RPBE gives rock-salt TiN a density of states N(E) averaged over approximately EF ± 0.2 eV of 0.437 states/eV per atom and an average vF of 6.870 10⁵ m/s.
DFT-PBEsol gives HgPbSeTe (R3m, #160) (at 1 GPa) a density of states N(E) averaged over approximately EF ± 0.2 eV of 0.287 states/eV per atom and an average vF of 6.144 10⁵ m/s.